Ni₃PdPtZr (space group R3m, #160) / EAM (force field) / bulk modulus K: 194 GPa
AgAlIn₄Te₈ (space group P-42m, #111) / PET-OMat-S (machine-learned potential) / bulk modulus K: 20 GPa
MgSc2Au4In (space group R-3m) / PET-OMAD-S (machine-learned potential) / bulk modulus K: 105 GPa
Al₂Bi₃Cs₃GaH₃ (space group R3, #146) / DFT (PBEsol) / bulk modulus K: 24 GPa
AuOY (space group P4/nmm, #129) / MACE-MPA-0 (machine-learned potential) / bulk modulus K: 96 GPa
BiInTe₂ (space group R-3m, #166) / PET-OMat-S (machine-learned potential) / bulk modulus K: 25 GPa
Fe13SnGe2 (space group P4/mmm) / PET-OMat-S (machine-learned potential) / bulk modulus K: 125 GPa
BiCsHIn (space group P3m1, #156) / AM05 / bulk modulus K: 18 GPa
In3GaAl2Te6 (space group Cm) / SevenNet-l3i5+D3(BJ) (machine-learned potential) / bulk modulus K: 22 GPa
Al₄BaPbS₈ (space group P422, #89) / PET-MAD-S 1.6 (machine-learned potential) / bulk modulus K: 38 GPa
Mg4Ag2Au4InHg (space group P2/m) / DFT (PBEsol) / bulk modulus K: 92 GPa
PtSbSe (space group P3m1, #156) / DFT (PBEsol) / bulk modulus K: 70 GPa